Simulation summary

When rhombohedral ordered MgS0.5Te0.5 (R-3m, No. 166) is calculated with LDA, the computed band gap is 0.27 eV.